Calculated properties

DFT-r2SCAN gives MnFe2Co(1 1 2) surface [I4/mmm, No. 139] a work function Φ of 4.8 eV.